Calculated properties

r²SCAN+rVV10 predicts that Pm-3m KHgF3(110) on Fm-3m SnTe(110) has a work of separation of 0.988 J/m², a shortest distance across of 2.06 Å and an interface dipole of 0.543 eV.
r2SCAN predicts that FeCo4Ni7 (P-1) has a shear modulus of 104 GPa and a Young's modulus of 268 GPa.
r2SCAN predicts that MoZnAl2 (I4/mmm) has a formation energy of -0.30 eV per atom.
r²SCAN+rVV10 gives monolayer GeI2 stacked on monolayer HfSSe a binding energy of 11.8 meV/Å², a spacing of 3.60 Å and an interface dipole of -0.0915 eV.
r²SCAN+rVV10 predicts that IrGe(011) [Pnma] on top of MoO2(10-1) [P2_1/c] has a work of separation of 0.989 J/m², a shortest distance across of 1.82 Å and a contact potential of -0.00662 eV.
r²SCAN+rVV10 with HSE06 band edges predicts that the Te(10-10) [P3_121]/GeTe(11-20) [R3m] interface has a valence offset (film less substrate) of -0.452 eV and a conduction offset (film less substrate) of -0.746 eV.
r²SCAN+rVV10 with HSE06 band edges gives monolayer WS2 stacked on monolayer In2Se3-oct (remark: this method failed a lab check: barrier for holes) a hole barrier from the lower sheet into the upper of -0.909 eV.
r²SCAN+rVV10 with HSE06 band edges predicts that Pna21 ZnSiN2(100) on I41/amd CaCrO4(110) has a valence offset (film less substrate) of 1.86 eV and a conduction offset (film less substrate) of 3.18 eV.
r²SCAN+rVV10 with HSE06 band edges predicts that the BeO(10-10) [P6_3mc]/LiAlGe(100) [F-43m] interface has a valence offset (film less substrate) of -5.58 eV and a conduction offset (film less substrate) of 3.69 eV.
r²SCAN+rVV10 with HSE06 band edges gives Ta(110) [Im-3m] on Bi2Al4O9(100) [Pbam] (remark: this method failed a lab check: a barrier's change between two metals on one substrate) an electron barrier of 0.653 eV and a hole barrier of 3.21 eV.
r²SCAN+rVV10 with HSE06 band edges predicts that TaO2(100) [P4_2/mnm] on HfO2(100) [P4_2/nmc] (remark: this method failed a lab check: a barrier's change between two metals on one substrate) has an electron barrier of 1.17 eV and a hole barrier of 5.13 eV.
r²SCAN+rVV10 with HSE06 band edges predicts that YSi2(10-10) [P6/mmm] on BeSe(110) [F-43m] (remark: this method failed a lab check: a barrier's change between two metals on one substrate) has an electron barrier of 1.77 eV and a hole barrier of 1.57 eV.